Calculated properties

NiAl8 (I4/mmm), neutral Al vacancy (next to 11 Al and 1 Ni), 27-atom cell, Ni-rich; MACE-MPA-0 (machine-learned potential); E_f 0.43 eV
Pd₂Te₃ (P-3m1), neutral vacant palladium site (VPd) (7-fold site), 30-atom supercell, Te-rich conditions; hybrid DFT (HSE06) (remark: doubtful: it includes the strain energy of another functional's geometry); E_f 0.51 eV
Ti₄HfN (P-1), neutral vacant titanium site (VTi) (13-fold site), 36 atoms per supercell, pure elements as reference; hybrid DFT (HSE06) (remark: doubtful: it includes the strain energy of another functional's geometry); E_f 3.37 eV
Ru5Al6 (C2/m), neutral Ru vacancy (site 3 of 3), 33-atom cell, Al-rich; DFT (PBEsol) (remark: doubtful: it relaxed to a cell whose proportions differ from the given one's by over 8%); E_f 0.38 eV
Ti₂HfGeO₈ (Pm), neutral interstitial hydrogen (Hᵢ), 24 atoms per supercell, pure elements as reference; DFT (PBEsol) (remark: doubtful); E_f 0.80 eV
SnTi₄C₂Se (P-6m2), neutral titanium-on-tin antisite (TiSn), 32 atoms per supercell, pure elements as reference; hybrid DFT (HSE06) (remark: doubtful: it includes the strain energy of another functional's geometry); E_f 1.44 eV
In3Ga4Sb7 (P1), neutral Sb interstitial, 28-atom cell, from the pure elements; hybrid DFT (HSE06) (remark: doubtful: it includes the strain energy of another functional's geometry); E_f 3.50 eV
Sr6RhGa2 (P31m), neutral Sr vacancy (11-fold site), 27-atom cell, from the pure elements; optB88-vdW (remark: doubtful: it includes the strain energy of another functional's geometry); E_f 1.31 eV
Ag₃SbF₁₂ (P-1), neutral native fluorine interstitial (Fᵢ), 32 atoms per supercell, pure elements as reference; SevenNet-0 (machine-learned potential); E_f 0.02 eV
SnAuSb (F-43m), neutral interstitial copper (Cuᵢ), 24 atoms per supercell, pure elements as reference; r²SCAN+D3(BJ); E_f 1.05 eV
Al₃IrTa₂ (P6₃/mmc), neutral vacant iridium site (VIr), 36 atoms per supercell, pure elements as reference; r²SCAN+SOC (remark: doubtful: it includes the strain energy of another functional's geometry); E_f 3.50 eV
MnCuCs₂Cl₆ (I4/mmm), neutral interstitial hydrogen (Hᵢ), 30 atoms per supercell, pure elements as reference; r²SCAN+rVV10 (remark: doubtful); E_f 0.46 eV
Sn₅TeSe₅ (P-1), neutral selenium-on-tin antisite (SeSn) (site 1 of 3), 33 atoms per supercell, pure elements as reference; PET-OMAD-S (machine-learned potential); E_f 1.06 eV
Zn₆HfSc₂ (P6/mmm), neutral vacant zinc site (VZn), 27 atoms per supercell, pure elements as reference; SevenNet-l3i5 (machine-learned potential); E_f 1.35 eV
Mo₃Nb₂ (P4/mmm), neutral interstitial hydrogen (Hᵢ), 40-atom supercell, Mo-rich conditions; PET-MAD-S 1.6 (machine-learned potential); E_f -0.25 eV
ZrSc₆Se₈ (I4/mmm), neutral vacant selenium site (VSe) (6-fold site), 30 atoms per supercell, pure elements as reference; SCAN (remark: doubtful: it includes the strain energy of another functional's geometry); E_f 3.94 eV
Zn₅Zr₄Sc (P4/mmm), neutral zinc-on-zirconium antisite (ZnZr) (site 2 of 2), 40 atoms per supercell, pure elements as reference; DFT (r2SCAN); E_f 0.73 eV
ScInCrF6 (C2), neutral F interstitial, 27-atom cell, from the pure elements; r²SCAN+rVV10 (remark: doubtful: it includes the strain energy of another functional's geometry); E_f -4.26 eV
Pt₃SnS₄Se₄ (Cm), neutral sulfur-on-platinum antisite (SPt) (next to 3 S and 3 Se), 36 atoms per supercell, pure elements as reference; DFT-LDA (remark: doubtful: it includes the strain energy of another functional's geometry); E_f 1.94 eV
Sn₃GeSSe₇ (P3m1), neutral sulfur-on-tin antisite (SSn) (site 3 of 3), 48 atoms per supercell, pure elements as reference; rVV10; E_f 1.82 eV
Mo₆NbTa (P4/mmm), neutral niobium-on-molybdenum antisite (NbMo) (site 3 of 3), 32 atoms per supercell, pure elements as reference; DFT (r2SCAN); E_f 0.07 eV
Sn₃GeS₄Se₄, neutral sulfur-on-selenium antisite (SSe) (site 3 of 4) in a sheet, 36 atoms per supercell, pure elements as reference; hybrid DFT (HSE06); E_f -0.10 eV
Mg2Zn2STe3 (Pm), neutral Mg vacancy (next to 4 Te), 32-atom cell, from the pure elements; PET-OMat-S (machine-learned potential); E_f 3.04 eV
BaAl2Ti2O8 (P-3), neutral O vacancy (3-fold site), 26-atom cell, from the pure elements; r²SCAN+D3(BJ); E_f 6.49 eV